Crystal  Symmetry  System  Functional  Remark  Result
argon (Ar)  P6$_{3}$/mmc, hexagonal  at 3 GPa  PET-MAD-S 1.6+D3(BJ) (machine-learned potential)  without LO-TO splitting  top zone-centre optical mode 151 cm-1
NaBiHf$_{2}$O$_{6}$ (sodium bismuth hafnium oxide)  Imm2, orthorhombic  -1% uniaxial strain along [001]  HSE06 hybrid DFT  -  d$_{max}$ from Bi to its first coordination shell 2.572 Å; mean strain normal to the load axis 0.277 %